Within DFT-r2SCAN, a trigonal K₂BaCaNb₂O₈(112̄0) slab [#164] is found to have a surface formation energy of 0.7 J m⁻².

a tetragonal Ca₂HfZrO₆(001) slab [#86] was studied in DFT-r2SCAN (remark: perhaps lowered by a distortion), where its surface formation energy equals 1.9 J m⁻².

Within DFT-r2SCAN, a hexagonal Y₃CoNi₂Al₃(213̄1) slab [#189] (non-spin-polarized) is found to have a surface formation energy of 1.5 J m⁻².

a monoclinic BiMg₉In₁₅Sn₇N₃₂(010) slab [#8] was studied in DFT-r2SCAN, where its surface formation energy equals 1.7 J m⁻².